Computed values

* MoN adsorbed on Mo(110): rev-vdW-DF2 (remark: this method missed its lab check) formation energy (against Mo(s), NH3(g) and H2(g)) 0.13 eV
* Cl interstitial in amorphous In-Ga-Zn-O (In:Ga:Zn = 4:1:1), at a site where it rests at charge -1 as a chloride ion, with Cl bonded to Zn at 2.53 Å, In at 2.68 Å, In at 2.71 Å, In at 2.93 Å, Fermi level at the conduction band minimum, against ½Cl2: r2SCAN (remark: a learned potential made the glass; not checked against measurements; one site in one model) formation energy (charge -1) -0.82 eV
* adsorbed CH3C(C)CHC(C)CH3 on Ru(0001): RPBE//rev-vdW-DF2 (remark: the same calculation in rev-vdW-DF2 missed its lab check) formation energy (against CH4(g) and H2(g)) 7.14 eV
* molecular N2 interstitial defect in amorphous GaZnO (Ga/Zn = 1/2), at a void-edge site hosting molecular N2 at q = 0, neither N coordinated to a metal, E_F = E_C, N2 gas reference: r2SCAN (remark: a learned potential made the glass; not checked against measurements; without dispersion; one site in one model; includes a lasting rearrangement of the glass) formation energy (charge 0) 0.13 eV
* CoOCp adsorbed on Co(0001): RPBE//rev-vdW-DF2 (remark: the same calculation in rev-vdW-DF2 missed its lab check) formation energy (against Co(s), CH4(g), H2O(g) and H2(g)) 6.61 eV
* SiH2OCH(CH2N(CH3)2)(CH3)/Si-terminated NiSi2(111): rev-vdW-DF2 (remark: this method missed its lab check) formation energy (against CH4(g), NH3(g), H2O(g), SiH4(g) and H2(g)) 2.33 eV
* nitrogen incorporated in place of oxygen in an amorphous oxide of In, Ga and Zn in the atomic ratio 5:1:6, Fermi level at the conduction band edge, reference states ½N2 and ½O2, oxygen site with original nearest neighbors Ga (1.82 Å) and In (2.15, 2.16 Å): HISS (remark: a learned potential made the glass; not checked against measurements, and a related check on crystals missed; one site in one model; may include the glass's own relaxation) formation energy (charge +1) 5.09 eV, formation energy (charge -1) 4.06 eV
* amorphous gallium zinc oxide (5:1 Ga:Zn) with one O replaced by N, at an O site with original Ga–O bond lengths of 1.79, 1.88 and 1.91 Å, E_F at the CBM, referenced to ½N2 and ½O2: HSE06 (remark: a learned potential made the glass; not checked against measurements, and a related check on crystals missed; one site in one model) formation energy (charge +1) 6.53 eV, formation energy (charge -1) 2.83 eV
* SiH3SiHSiH3 surface species on C54-TiSi2(131) with Si and Ti in the outermost layer (axis lengths a < b < c): r2SCAN+rVV10//rev-vdW-DF2 (remark: the same calculation in rev-vdW-DF2 missed its lab check) formation energy (against SiH4(g) and H2(g)) -2.60 eV
* amorphous gallium zinc oxide (2:1 Ga:Zn) with one O replaced by N, at an O site originally bonded to Ga at 1.94 Å, Zn at 1.97 Å, Zn at 1.98 Å, Ga at 2.13 Å, Fermi level at the conduction band minimum, against ½N2 and ½O2: HISS (remark: a learned potential made the glass; not checked against measurements, and a related check on crystals missed; one site in one model) formation energy (charge +1) 7.28 eV, formation energy (charge -1) 2.53 eV
* cyclo[CH2CH2CH2CH2CH2CH] adsorbed on Si-terminated tetragonal MoSi2(112): rev-vdW-DF2 (remark: this method missed its lab check) formation energy (against CH4(g) and H2(g)) 3.13 eV
* MoO on the Si-terminated (110) surface of Mo3Si: RPBE//rev-vdW-DF2 (remark: the same calculation in rev-vdW-DF2 missed its lab check) formation energy (against Mo(s), H2O(g) and H2(g)) 0.11 eV